r²SCAN on HSE06 geometries predicts that boron on the nitrogen site next to boron on the nitrogen site (B_{N}–B_{N}) in h-BN (at the measured lattice, charge +1, spin 1/2, about Cs symmetry, nucleus: N with 3 B at 1.45 Å, 3.56 Å from the atom with the most spin, mean of 2 alike) (remark: in a test radical the isotropic part was over 25% off the all-electron value) has an a_iso(¹⁴N) of 3.60 MHz and a nitrogen-14 anisotropic hyperfine parameter (A∥ − a)/2 of 1.94 MHz.
rev-vdW-DF2 gives a single P adatom on bare CoSi2(111), ending in a Si-Co-Si trilayer (remark: not checked against measurements) an adsorption energy relative to the free atom (negative = bound) of -4.082 eV.
DFT (r2SCAN) gives a-In-Hf-O (In:Hf = 5:1) containing an H_i defect (q = +1, O–H configuration, O bonds to In/Hf/In of 2.21/2.26/2.50 Å, second-shortest H–O distance 1.75 Å) (remark: a learned potential made the glass; this method's wavenumbers just missed their lab check) a calculated harmonic O-H stretch frequency of 3128 cm^-1, an O-H bond length of 0.995 Å and a QB(H) of 0.62 e.
DFT (r2SCAN) predicts that germanium-doped Zn2SnO4 (P4122) (Ge on 6.25% of Sn sites, 7.7 × 10²⁰ Ge atoms per cm³) (periodic charge-neutral doping, pristine r2SCAN lattice constants, SOC not included) (remark: not checked against measurements) has a conduction electron group velocity as a fraction of the undoped band's at the filling level for one electron per dopant atom, corrected for folding by the dopant superlattice of 1, an unfolded CB spectral weight at EF assuming 1 e⁻ per dopant of 100 %, a fraction of conduction-band weight on germanium at the level one electron per dopant would fill to of 1.1 % and a projected weight of the undoped conduction band on the atom to be replaced, at the level one electron per dopant would reach of 1.3 %.